Computed values

According to DFT (r2SCAN), Si-doped GaSb (F-43m, 5.5×10²⁰ cm⁻³, 3.12% of Ga sites substituted) (periodic doping, neutral charge state, lattice vectors held at pristine r2SCAN+rVV10 values, SOC off) (remark: not checked against measurements) has an Ω_cell × rms electron–dopant matrix element Mkk′ for k and k′ 0.89 Å⁻¹ apart at 0.14 eV from the band edge of 88 eV Å³.
At the LAK on r²SCAN geometries level, Te-doped InSb (F-43m, 9.0×10²⁰ cm⁻³, 6.25% of Sb sites substituted) (periodic doping, neutral charge state, lattice vectors held at pristine r2SCAN+rVV10 values, SOC off) (remark: not checked against measurements) shows an Ω_cell × rms electron–dopant matrix element Mkk′ for k and k′ 0.96 Å⁻¹ apart at 0.72 eV from the band edge of 39 eV Å³.
At the DFT (r2SCAN) level, bismuth-doped Si₃Ge (P-4m2) containing 1.9×10²⁰ cm⁻³ of substitutional Bi_Si (0.521% of that sublattice) (chemically ordered alloy, supercell of neutral dopants, mm2 dopant site with 2 Si and 2 Ge nearest neighbors, lattice constants from undoped r2SCAN, SOC not included) (remark: not checked against measurements; another form is close in energy, and other methods may prefer it) shows an Ω_cell × rms electron–dopant matrix element Mkk′ for k and k′ 0.40 Å⁻¹ apart at 0.20 eV from the band edge of 71 eV Å³.
At the DFT (r2SCAN) level, hexagonal wurtzite CdSe (P6₃mc) containing 2.4×10²⁰ Br per cm³ on Se sites, 1.39% of them (periodic doping, neutral charge state, lattice vectors held at pristine r2SCAN+rVV10 values, SOC off) (remark: not checked against measurements) shows an Ω_cell × rms electron–dopant matrix element Mkk′ for k and k′ 0.30 Å⁻¹ apart at 0.56 eV from the band edge of 99 eV Å³.
According to HSE06 on r²SCAN geometries, As-doped InP (F-43m, 6.1×10²⁰ cm⁻³, 3.12% of P sites substituted) (periodic doping, neutral charge state, lattice vectors held at pristine r2SCAN+rVV10 values, SOC off) (remark: not checked against measurements) has an Ω_cell × rms electron–dopant matrix element Mkk′ for k and k′ 0.93 Å⁻¹ apart at 0.90 eV from the band edge of 13 eV Å³.
At the DFT (r2SCAN) level, heavily S-doped AlN (P6₃mc) at a doping level of 6.7×10²⁰ cm⁻³ (1.39% of N replaced) (neutral dopants in periodic images, cell of undoped host at r2SCAN, Cs, no SOC) (remark: not checked against measurements) shows an Ω_cell × rms electron–dopant matrix element Mkk′ for k and k′ 0.42 Å⁻¹ apart at 0.50 eV from the band edge of 83 eV Å³.
At the LAK on r²SCAN geometries level, crystalline BAs (F-43m) containing 3.12 Si_B impurities per hundred B sites (1.1×10²¹ cm⁻³) (periodic charge-neutral doping, pristine r2SCAN lattice constants, SOC not included) (remark: not checked against measurements) shows an Ω_cell × rms electron–dopant matrix element Mkk′ for k and k′ 0.66 Å⁻¹ apart at 0.01 eV from the band edge of 17 eV Å³.
According to TASK on r²SCAN geometries, c-SrTiO₃:Si (Pm-3m) with Si_Ti on 12.5% of Ti sites, 2.1×10²¹ cm⁻³ (periodic charge-neutral doping, pristine r2SCAN lattice constants, SOC not included) (remark: not checked against measurements) has an Ω_cell × rms electron–dopant matrix element Mkk′ for k and k′ 0.80 Å⁻¹ apart at 0.09 eV from the band edge of 60 eV Å³.
At the TASK on r²SCAN geometries level, SnO₂:Se (P42/mnm, 1.04% of O sites, [Se] = 5.7×10²⁰ cm⁻³) (neutral dopants in periodic images, cell of undoped host at r2SCAN, Cs, no SOC) (remark: not checked against measurements; another form is close in energy, and other methods may prefer it) shows an Ω_cell × rms electron–dopant matrix element Mkk′ for k and k′ 0.57 Å⁻¹ apart at 1.07 eV from the band edge of 40 eV Å³.
At the HSE06 on r²SCAN geometries level, rutile GeO₂ (P42/mnm) doped with Sb on 4.17% of the Ge sites (1.5×10²¹ cm⁻³) (periodic charge-neutral doping, pristine r2SCAN lattice constants, SOC not included) (remark: not checked against measurements) shows an Ω_cell × rms electron–dopant matrix element Mkk′ for k and k′ 0.73 Å⁻¹ apart at 1.54 eV from the band edge of 110 eV Å³.
At the LAK on r²SCAN geometries level, α-Ga2O3 (R-3c) with W on 3.12% of the Ga sites (1.3×10²¹ cm⁻³) (periodic array of neutral dopants, at the undoped r2SCAN lattice, site symmetry 3, no spin-orbit coupling) (remark: not checked against measurements) shows an Ω_cell × rms electron–dopant matrix element Mkk′ for k and k′ 0.70 Å⁻¹ apart at 1.31 eV from the band edge of 40 eV Å³.
At the LAK on r²SCAN geometries level, ZnO (P63mc) with Be on 1.39% of the Zn sites (5.9×10²⁰ cm⁻³) (periodic array of neutral dopants, at the undoped r2SCAN lattice, no spin-orbit coupling) (remark: not checked against measurements) shows an Ω_cell × rms electron–dopant matrix element Mkk′ for k and k′ 0.40 Å⁻¹ apart at 0.54 eV from the band edge of 47 eV Å³.
According to TASK on r²SCAN geometries, c-BN:Se (F-43m) with Se_N on 6.25% of N sites, 5.3×10²¹ cm⁻³ (periodic charge-neutral doping, pristine r2SCAN lattice constants, SOC not included) (remark: not checked against measurements) has an Ω_cell × rms electron–dopant matrix element Mkk′ for k and k′ 1.74 Å⁻¹ apart at 0.00 eV from the band edge of 52 eV Å³.
According to LAK on r²SCAN geometries, arsenic-doped Si₃Ge (P-4m2) containing 3.8×10²⁰ cm⁻³ of substitutional As_Si (1.04% of that sublattice) (chemically ordered alloy, supercell of neutral dopants, mm2 dopant site with 2 Si and 2 Ge nearest neighbors, lattice constants from undoped r2SCAN, SOC not included) (remark: not checked against measurements; another form is close in energy, and other methods may prefer it) has an Ω_cell × rms electron–dopant matrix element Mkk′ for k and k′ 0.57 Å⁻¹ apart at 0.21 eV from the band edge of 19 eV Å³.
At the DFT (r2SCAN) level, 3C-SiC (F-43m) with O on 1.56% of the Si sites (7.6×10²⁰ cm⁻³) (periodic array of neutral dopants, at the undoped r2SCAN lattice, site symmetry mm2, no spin-orbit coupling) (remark: not checked against measurements) shows an Ω_cell × rms electron–dopant matrix element Mkk′ for k and k′ 1.44 Å⁻¹ apart at 0.00 eV from the band edge of 27 eV Å³.
At the TASK on r²SCAN geometries level, α-Ga₂O₃:Si (R-3c) with Si_Ga on 6.25% of Ga sites, 2.6×10²¹ cm⁻³ (periodic charge-neutral doping, pristine r2SCAN lattice constants, SOC not included) (remark: not checked against measurements) shows an Ω_cell × rms electron–dopant matrix element Mkk′ for k and k′ 0.86 Å⁻¹ apart at 1.91 eV from the band edge of 28 eV Å³.